DFT results

AgBi₂O₃F (space group P2₁/m, No. 11), Pb_Ag center, 1 of 4 replaced by DFT-LDA (remark: doubtful: it includes the strain energy of another functional's geometry) -> substitution energy -0.2 eV
Sc₄PdZnGa₂(112̄0) surface (space group R3̄m, No. 166), 11.7 Å slab by GAM -> computed E_g 0.0 eV
KLaTi2O6 (space group Imm2), Ba substituting for La, 1 in 4 by N12 (remark: doubtful: the moment doesn't fit the electron count, so bands are partly filled on this k-mesh) -> total spin moment m_s of the cell 0.704 μ_B, largest single-site spin moment (m_max) 0.040 μ_B
InGa₂N₂As(100) surface (space group Imm2, No. 44), 5.2 Å slab by PET-OMat-S (machine-learned potential) -> γ_surf 0.8 J/m2
Be₂La₂O₅ (space group C2/c, No. 15), Br_O center (site 3 of 4), 1 of 20 replaced by EV93 -> total spin moment m_s of the cell 0.999 μ_B, largest single-site spin moment (m_max) 0.255 μ_B
Mn₃Co₃Si₂(112̄0) surface (space group R3m, No. 160), 7.9 Å slab by HSE06 hybrid DFT -> work function φ 4.4 eV
Sr₂PdAu₅Ga₂ (space group P4mm, No. 99) by r2SCAN meta-GGA -> density of states within about 0.4 eV of the Fermi energy 0.346 states/eV per atom
TeSe5 (space group C2), (100) surface, 10.5 Å film by GGA-PBEsol -> mean NN distance 2.470 angstrom, film thickness t from the outermost nuclear positions 9.476 angstrom, smallest interatomic separation 2.365 angstrom
Co₂Te₂ClBr (space group Pmm2, No. 25), neutral Te_Co center (next to 2 Br and 4 Te), 24-atom cell, chemical potentials of the pure elements by DFT-LDA (remark: doubtful: it includes the strain energy of another functional's geometry) -> formation energy E_f 0.8 eV
ZrSn₄S₁₀ (space group C2/m, No. 12), 2D form, 2-layer slab by EV93 (remark: doubtful) -> effective mass of electrons 1.21 m_0
ScHfPd₄Pt₂ (space group P4̄m2, No. 115) by GGA-PBEsol -> V/N 15 Å^3/atom
Ti₃MoRh₂ (space group P3̄m1, No. 164) by BEEF-vdW -> density of states within about 0.4 eV of the Fermi energy 0.580 states/eV per atom
CsNa2As (space group Pmmn), neutral Cs vacancy, 32-atom cell, from the pure elements by MS0 (remark: doubtful: it includes the strain energy of another functional's geometry) -> formation energy E_f 1.6 eV
IrCoNi₂Al₄ (space group R3̄m, No. 166), Pd_Ir center, 1 of 4 replaced by DFT-LDA -> density of states within about 0.4 eV of the Fermi energy 0.551 states/eV per atom, total spin moment m_s of the cell 0.007 μ_B, largest single-site spin moment (m_max) 0.001 μ_B
MgPtCu4 (space group F-43m), In substituting for Mg, 1 in 4 by r2SCAN meta-GGA -> density of states within about 0.4 eV of the Fermi energy 0.349 states/eV per atom
Cs4PtO4 (space group I4/m), (100) surface, 8.5 Å film by GGA-PBEsol -> electron affinity χ 1.9 eV